We ran r²SCAN on the (10-11) Al2(CN2)3 surface (R-3c) (N termination above CN) and found that its surface energy is 0.67 J/m².
We ran r²SCAN on the (001) AgInP2O7 surface (P21/c) (half a layer of In termination above Ag, O, 2 O, 2 O, O, O, P, P, P, P, O, O, 2 O, 2 O, O, Ag, 2 In and Ag) and found that its surface energy is 1.07 J/m².
When the (01-12) Na2Sn(OH)6 surface (R-3) (H termination above O and Na) is calculated with r2SCAN+rVV10, the surface energy is 0.45 J/m².
When the (001) intermetallic Mg3Pd4In surface (I4/mmm) (half a layer of MgIn termination above 2 Pd) is calculated with r²SCAN, the surface energy is 1.52 J/m².